Compound, Space group, Method, Result
tetragonal Ir₂PtB₂, I4/mmm, DFT-r2SCAN, bulk modulus 272 GPa
orthorhombic BaTl₃, Cmcm, DFT-r2SCAN, interband ε2 (0.5 eV) 48; interband ε2 (0.75 eV) 40; interband ε2 (1 eV) 42; interband ε2 (1.25 eV) 34; interband ε2 (1.5 eV) 27; interband ε2 (2 eV) 17
orthorhombic YbGa₂Se₄, Cccm, DFT-HSE06, theoretical least direct gap 1.73 eV; theoretical band gap with spin-orbit coupling 1.18 eV; theoretical least direct gap with spin-orbit coupling 1.18 eV
cubic NpVF₆, Fm-3m, DFT-HSE06, theoretical band gap 1.03 eV